Calculated properties

According to HSE06, a neutral Pt-site vacancy (next to 6 Hf, 2 Pt and 4 Si) in monoclinic hafnium platinum silicide HfPtSi (space group P2_1/m) (cell size N_atoms = 36) has a N(E) within ~0.4 eV of E_F of 0.215 states/eV per atom.
At the HSE06 level, orthorhombic Pt-In compound Pt5In (010) (space group Cmmm) (11.9 Å thin film) shows a N(E) within ~0.2 eV of E_F of 0.637 states/eV per atom.
According to PBEsol, the (100) surface of La2Mn2O3Se2 (space group I4/mmm) (6.0 Å film) (remark: not the ground state) has a net magnetic moment μ of 1.0 μ_B/atom.
At the HSE06 level, Au on the Ag site in triclinic Mg-Ag compound Mg13Ag2 (space group P-1) (1 of 6 replaced) shows a substitution energy of -0.9 eV.
At the HISS level, Ag on the Cu site in tetragonal W-Pd-Cu compound WPd3Cu2 (space group P4/mmm) (1 of 8 replaced) shows a N(E) within ~0.4 eV of E_F of 0.387 states/eV per atom.
According to PBEsol, Zr on the Nb site in rhombohedral ordered CrTa0.5Nb0.5C2 (space group R-3m) (1 of 4 replaced) (remark: doubtful: the cells may differ in a second way, such as a distortion that only some of them made, so their differences needn't come from the stated change) has a net spin magnetization integrated over the cell of 12.17 Bohr magnetons.
According to HISS, cubic Ca-Rh compound Ca8Rh (111) (space group Fm-3m) (12.7 Å thin film) has a computed electronic band gap of 0.0 eV.
According to PBEsol, a neutral S interstitial in Y8GeSe3S3 (space group R-3m) (30-atom cell, from the pure elements) has a defect formation enthalpy ΔH_f of -4.4 eV.
At the r2SCAN level, trigonal C3 Si5 (space group P3m1) shows a length of lattice vector a of 3.196 Å and a cell parameter along the c axis of 11.07 Å.
According to r2SCAN, a neutral Au-site vacancy (site 5 of 5) in tetragonal Mg-Au-In compound Mg3Au12In (space group P4/mmm) (cell size N_atoms = 32) has an average outward displacement of the defect's nearest neighbors of -0.052 Å and a max. displacement of host atoms of 0.136 Å.
At the MEAM (force field) level, Mn6Fe3CoNi2 (space group Cm) shows a mean atomic volume of 12 A^3/atom.
According to r2SCAN, monoclinic lanthanum zirconium niobium nitride LaZrNbN3 (010) (space group P2_1/m) (9.9 Å thin film) has a N(E) within ~0.2 eV of E_F of 0.398 states/eV per atom.
At the PBEsol level, Ba2AuO4 (space group I4/mmm) shows a N(E) within ~0.2 eV of E_F of 0.101 states/eV per atom, a G_VRH of 49.74 GPa, a Young's modulus (Voigt–Reuss–Hill average) of 129.7 GPa, a C11 of 206.8 GPa, a C12 of 60.70 GPa and a C13 of 60.56 GPa.
At the HSE06 level, the (110) surface of VCr3 (space group Cmcm) (9.3 Å film) (remark: doubtful: it includes the strain energy of another functional's geometry) shows a surface energy per unit area of 3.6 J/m².
At the EAM (force field) level, CoNi2Cu (space group R-3m) shows a mean atomic volume of 11 A^3/atom.
At the SCAN+rVV10 level, Cu on the Mn site in tetragonal perovskite KMnF3 (space group I4/mcm) (1 of 8 replaced) shows a net spin magnetization integrated over the cell of 4 Bohr magnetons and a largest local magnetic moment (spin contribution) of 4.562 Bohr magnetons.
According to PBEsol, cubic ordered NbCoSi0.75Ge0.25 (space group P-43m) has an E_form of -0.7 eV atom⁻¹.
According to r2SCAN, rhombohedral ordered OsSi0.75Ge0.25 (space group R3) has a computed electronic band gap of 0.5 eV.
According to HSE06, orthorhombic Y-Ir-Sn compound YIrSn (001) (space group Pnma) (8.0 Å thin film) has a computed electronic band gap of 0.0 eV.
According to PET-MAD-S 1.6 (machine-learned potential), Sc on the Cd site in zincblende CdS (space group F-43m) (1 of 16 replaced) has a substitution energy of -2.7 eV.
According to PBEsol, tetragonal strontium copper gallium nitride SrCuGaN (space group P4/nmm) has a C44 of 32.46 GPa, a Poisson's ratio (Hill) of 0.324, a longitudinal sound velocity v_l (polycrystalline) of 4.716 km/s, an isotropic aggregate V_S of 2.407 km/s and a θ_D from elastic constants of 313.8 K.
According to HSE06, hexagonal rubidium zinc phosphide RbZnP (11-20) (space group P6_3/mmc) (6.1 Å thin film) has a computed electronic band gap of 1.8 eV.
According to MS-PBEl, a neutral Mo-on-W antisite (site 3 of 3) in W4Mo2C3 (space group Cm) (27-atom cell, from the pure elements) (remark: doubtful: it includes the strain energy of another functional's geometry) has a defect formation enthalpy ΔH_f of -0.2 eV.
At the PBEsol level, tetragonal ordered In0.5Al0.5Bi (space group I-42d) (remark: without LO-TO splitting) shows a maximum zone-center phonon frequency (no LO-TO splitting) of 281 cm^-1.